compound  case  theory  remark  result
amorphous InGaZnO4 with 6.9 OH per 100 Å² of surface  reaction O-H* + Hf(MeCp)2Me(OMe) → O-Hf(MeCp)2(OMe)* + CH4 (Hf(MeCp)2Me(OMe) = methoxo(methyl)bis(methylcyclopentadienyl)hafnium), 1.16 nm² cell  r2SCAN+rVV10  one patch of a glass that a learned potential made; the slab has a lower form  atoms-in-molecules (AIM) charge of the reacting O atom at the transition state -1.31 e; atoms-in-molecules (AIM) charge of the reacting H atom at the transition state 0.49 e; atoms-in-molecules (AIM) charge of the reacting Hf atom at the transition state 2.31 e; atoms-in-molecules (AIM) charge of the reacting C atom at the transition state -0.45 e
amorphous RuO2 film on Ru(0001) bearing 3.8 OH/nm² (model of the native oxide on Ru)  reaction O-H* + Hf(NMe2)4 → O-Hf(NMe2)3* + HNMe2 (Hf(NMe2)4 = tetrakis(dimethylamido)hafnium) at a full inhibitor layer of butanethiol (bound by BuSH + OH* → C4H9S* + H2O; 3.8 per nm²), less one molecule per cell,, 1.57 nm² cell  r2SCAN+rVV10  an unconfirmed saddle; one patch of a glass that a learned potential made; the reference layer relaxed to a lower form  atoms-in-molecules (AIM) charge of the reacting O atom at the transition state -1.06 e; atoms-in-molecules (AIM) charge of the reacting H atom at the transition state 0.56 e; atoms-in-molecules (AIM) charge of the reacting Hf atom at the transition state 2.41 e; atoms-in-molecules (AIM) charge of the reacting N atom at the transition state -1.27 e
amorphous SiO2 with 4.1 OH per 100 Å² of surface  reaction [C6H5O3P]H* + MoO2Cl2 → [C6H5O3P]MoO2Cl* + HCl at a full inhibitor layer of phenylphosphonic acid (bound by PhPO3H2 + OH* → PC6H6O3* + H2O; 3.4 per nm²), less one molecule per cell,, 1.45 nm² cell  r2SCAN+rVV10  one patch of a glass that a learned potential made; the slab has a lower form  atoms-in-molecules (AIM) charge of the reacting O atom at the transition state -1.45 e; atoms-in-molecules (AIM) charge of the reacting H atom at the transition state 0.58 e; atoms-in-molecules (AIM) charge of the reacting Mo atom at the transition state 2.61 e; atoms-in-molecules (AIM) charge of the reacting Cl atom at the transition state -0.66 e
wurtzite-structure (B4) CoO(0001) with 5.7 bridging OH per nm², standing in for the native oxide of cobalt  reaction O-H* + Ru(tmm)(CO)3 → O-Ru(CO)3(tmm·H)* (Ru(tmm)(CO)3 = tricarbonyl(trimethylenemethane)ruthenium) at a full inhibitor layer of (dimethylamino)trimethylsilane (bound by SiMe3(NMe2) + H* → SiC3H9* + C2H7N; 2.8 per nm²), less one molecule per cell,, 1.40 nm² cell  r2SCAN+rVV10  -  atoms-in-molecules (AIM) charge of the reacting O atom at the transition state -1.19 e; atoms-in-molecules (AIM) charge of the reacting H atom at the transition state 0.42 e; atoms-in-molecules (AIM) charge of the reacting Ru atom at the transition state 1.06 e; atoms-in-molecules (AIM) charge of the reacting C atom at the transition state -0.19 e
amorphous HfO2 with 6.7 OH per 100 Å² of surface  reaction O-H* + LaCp3 → O-La(C5H5)2* + CpH (LaCp3 = tris(cyclopentadienyl)lanthanum) at a full inhibitor layer of butanethiol (bound by BuSH + OH* → C4H9S* + H2O; 3.3 per nm²), less one molecule per cell,, 1.19 nm² cell  r2SCAN+rVV10  one patch of a glass that a learned potential made  atoms-in-molecules (AIM) charge of the reacting O atom at the transition state -1.28 e; atoms-in-molecules (AIM) charge of the reacting H atom at the transition state 0.35 e; atoms-in-molecules (AIM) charge of the reacting La atom at the transition state 1.93 e; atoms-in-molecules (AIM) charge of the reacting C atom at the transition state -0.22 e
rutile SnO2(110) with 4.7 nm⁻² terminal OH and 4.7 nm⁻² bridging OH  reaction O-H* + HfCl4 → O-HfCl3* + HCl, 1.29 nm² cell  r2SCAN+rVV10  sensitive to the slab's thickness  atoms-in-molecules (AIM) charge of the reacting O atom at the transition state -1.29 e; atoms-in-molecules (AIM) charge of the reacting H atom at the transition state 0.58 e; atoms-in-molecules (AIM) charge of the reacting Hf atom at the transition state 2.56 e; atoms-in-molecules (AIM) charge of the reacting Cl atom at the transition state -0.70 e
hydroxyl-covered wurtzite ZnO(0001) (bridging OH coverage 5.6 nm⁻²)  reaction Ru(dmbd)(CO)3 → Ru(dmbd)(CO)2* + CO (Ru(dmbd)(CO)3 = tricarbonyl(2,3-dimethylbutadiene)ruthenium), 1.08 nm² cell  r2SCAN+rVV10  the polar slab has an unscreened field  atoms-in-molecules (AIM) charge of the reacting O atom at the transition state -1.22 e; atoms-in-molecules (AIM) charge of the reacting Ru atom at the transition state 0.91 e; atoms-in-molecules (AIM) charge of the reacting C atom at the transition state 0.95 e
amorphous WO3 with 4.1 OH per nm² (a model of tungsten's native oxide), carrying the product of O-H* + Ru(dmbd)(CO)3 → O-Ru(CO)3(dmbd·H)*  reaction Ru(CO)3(dmbd·H)* + H2 → RuH(CO)3(dmbd·H)* + H* (with that H on an atom that held the fragment), 1.46 nm² cell  r2SCAN+rVV10  an unconfirmed saddle; one patch of a glass that a learned potential made  atoms-in-molecules (AIM) charge of the reacting O atom at the transition state -1.04 e; atoms-in-molecules (AIM) charge of the reacting Ru atom at the transition state 0.97 e
clean copper (111) surface  reaction [CHO2]* + Ru(tmm)(CO)3 → [CHO2]Ru(tmm)(CO)2* + CO (Ru(tmm)(CO)3 = tricarbonyl(trimethylenemethane)ruthenium) at a full inhibitor layer of HCOOH (bound by HCOOH → CHO2* + ½ H2; 6.7 per nm²), 1.48 nm² cell  r2SCAN+rVV10  an unconfirmed saddle  atoms-in-molecules (AIM) charge of the reacting O atom at the transition state -1.22 e; atoms-in-molecules (AIM) charge of the reacting Ru atom at the transition state 0.91 e; atoms-in-molecules (AIM) charge of the reacting C atom at the transition state 1.14 e
clean ruthenium (0001) surface  reaction Si(OH)(OtBu)3 → C12H27O4Si* + H* (by O-H scission; Si(OH)(OtBu)3 = tris(tert-butoxy)(hydroxy)silane) at a full inhibitor layer of aniline (bound by aniline → C6H6N* + ½ H2; 1.9 per nm²), 1.57 nm² cell  r2SCAN+rVV10  -  atoms-in-molecules (AIM) charge of the reacting O atom at the transition state -1.44 e; atoms-in-molecules (AIM) charge of the reacting H atom at the transition state 0.11 e
a-MoO3 surface (4.1 OH nm⁻²) representing the native oxide of molybdenum  reaction O-[C4H12NSi]* + MoCl5 → O-MoCl4* + [C4H12NSi]Cl at a full inhibitor layer of bis(dimethylamino)dimethylsilane (bound by SiMe2(NMe2)2 + H* → SiC4H12N* + C2H7N; 2.0 per nm²), less one molecule per cell,, 1.46 nm² cell  r2SCAN+rVV10  an unconfirmed saddle; one patch of a glass that a learned potential made  atoms-in-molecules (AIM) charge of the reacting O atom at the transition state -1.22 e; atoms-in-molecules (AIM) charge of the reacting Si atom at the transition state 2.99 e; atoms-in-molecules (AIM) charge of the reacting Mo atom at the transition state 2.21 e; atoms-in-molecules (AIM) charge of the reacting Cl atom at the transition state -0.67 e
amorphous Al2O3 with 7.2 OH per 100 Å² of surface  reaction O-H* + MoCl5 → O-MoCl4* + HCl at a full inhibitor layer of phenylphosphonic acid (bound by PhPO3H2 + OH* → PC6H6O3* + H2O; 3.6 per nm²), 1.11 nm² cell  r2SCAN+rVV10  one patch of a glass that a learned potential made; the slab has a lower form  atoms-in-molecules (AIM) charge of the reacting O atom at the transition state -1.41 e; atoms-in-molecules (AIM) charge of the reacting H atom at the transition state 0.63 e; atoms-in-molecules (AIM) charge of the reacting Mo atom at the transition state 2.09 e; atoms-in-molecules (AIM) charge of the reacting Cl atom at the transition state -0.59 e
hydroxylated hexagonal La2O3(0001), with 10.0 OH per nm²  reaction Ru(tmm)(CO)3 → RuC7H6O3* (in which the surface's O-H bond parts; Ru(tmm)(CO)3 = tricarbonyl(trimethylenemethane)ruthenium), 1.20 nm² cell  r2SCAN+rVV10  the slab has a lower form; the surface has many forms, and lower ones may exist  atoms-in-molecules (AIM) charge of the reacting O atom at the transition state -1.23 e; atoms-in-molecules (AIM) charge of the reacting H atom at the transition state 0.60 e; atoms-in-molecules (AIM) charge of the reacting C atom at the transition state 1.06 e
clean tungsten (110) surface  reaction [C5H7O2]* + WF6 → F* + [C5H7O2]WF5* at a full inhibitor layer of acetylacetone (enol) (bound by Hacac → C5H7O2* + ½ H2; 2.7 per nm²), 1.48 nm² cell  r2SCAN+rVV10  -  atoms-in-molecules (AIM) charge of the reacting O atom at the transition state -1.17 e; atoms-in-molecules (AIM) charge of the reacting F atom at the transition state -0.73 e
amorphous TiO2 with 4.1 OH per nm², carrying the product of O-H* + Mo(MeCp)(CO)2(NO) → O-Mo(CO)2(NO)* + MeCpH  reaction Mo(CO)2(NO)* + H2 → MoH(CO)2(NO)* + H* (with that H on an atom that held the fragment), 1.46 nm² cell  r2SCAN+rVV10  one patch of a glass that a learned potential made  atoms-in-molecules (AIM) charge of the reacting O atom at the transition state -1.12 e; atoms-in-molecules (AIM) charge of the reacting Mo atom at the transition state 1.67 e
Mo(110), with half a layer of O in threefold hollows (2×1)  reaction MoO2Cl2 → MoOCl2* + O*, 1.12 nm² cell  r2SCAN+rVV10  -  atoms-in-molecules (AIM) charge of the reacting O atom at the transition state -1.08 e
amorphous Si3N4 with 4.3 NH2 and 4.3 NH per 100 Å² of surface  reaction [C6H12BO2]* + Ru(tmm)(CO)3 → [C6H12BO2]Ru(tmm)(CO)2* + CO (Ru(tmm)(CO)3 = tricarbonyl(trimethylenemethane)ruthenium) at a full inhibitor layer of pinacolborane (bound by HBpin + H* → BC6H12O2* + H2; 1.7 per nm²), 1.16 nm² cell  r2SCAN+rVV10  one patch of a glass that a learned potential made; the slab has a lower form  atoms-in-molecules (AIM) charge of the reacting O atom at the transition state -1.35 e; atoms-in-molecules (AIM) charge of the reacting Ru atom at the transition state 0.82 e; atoms-in-molecules (AIM) charge of the reacting C atom at the transition state 1.18 e